ordered SnS0.25Se0.75 in Pm, monoclinic, uniaxial [001] strain of +2% / DFT-PBE (remark: doubtful) / electron effective mass m*: 0.22 m_0
Ag3Al in I4/mmm, on the lattice of Hg3Al / DFT-PBEsol / theoretical band gap Eg: 0.00 eV